DFT results

| formula | system | theory | remark | result |
|---|---|---|---|---|
| TiN(111) terminated by a full O overlayer where the next N plane would sit, with one H per three O | reaction O-H* + Mo(cht)(CO)3 → O-Mo(CO)3(cht·H)* (Mo(cht)(CO)3 = tricarbonyl(cycloheptatriene)molybdenum), surface cell area 0.93 nm², p = 10 Pa | transition-state theory on optB88-vdW//r2SCAN+rVV10 | r2SCAN+rVV10 missed its lab check on sticking probabilities; a higher saddle may lie on the way; a lower path may exist; a structure isn't fully relaxed; crowded by its periodic images | log10 of the reverse rate constant in s⁻¹ (250 °C) 4.8 |
| Ru(0001) (clean surface) | reaction C8H17S* + H2 → OctSH + H* at a full inhibitor layer of 1-octanethiol (bound by OctSH → C8H17S* + ½ H2; 5.7 per nm²), surface cell area 1.57 nm², p = 10 Pa | transition-state theory on rev-vdW-DF2//r2SCAN+rVV10 | r2SCAN+rVV10 missed its lab check on layers' densities and losses; a lower path may exist | log10 of the reverse rate constant in s⁻¹ (250 °C) 11.9; log10 of the reaction probability per collision (250 °C) -21.2 |
| Cu(111) (clean surface) | reaction C4H3S* + H2O → thiophene + OH* at a full inhibitor layer of thiophene (bound by thiophene → C4H3S* + ½ H2; 4.7 per nm²), surface cell area 1.48 nm², p = 10 Pa | transition-state theory on r2SCAN+rVV10 | this method missed its lab check on layers' densities and losses; a higher saddle may lie on the way; the reference surface relaxed to a lower form; the surface rearranged as it relaxed | log10 of the reverse rate constant in s⁻¹ (250 °C) -0.3; log10 of the reaction probability per collision (250 °C) -9.2 |
| amorphous InGaZnO4 with 6.9 OH per 100 Å² of surface | reaction O-H* + Ru(tmm)(CO)3 → O-Ru(CO)3(tmm·H)* (Ru(tmm)(CO)3 = tricarbonyl(trimethylenemethane)ruthenium) at a full inhibitor layer of aniline (bound by aniline + OH* → C6H6N* + H2O; 4.3 per nm²), less one molecule per cell,, surface cell area 1.16 nm², p = 10 Pa | transition-state theory on r2SCAN+rVV10 | not checked against measurements; one patch of a glass that a learned potential made; other bonds change too; the slab has a lower form; with estimated vibrations | log10 of the reverse rate constant in s⁻¹ (250 °C) 2.6 |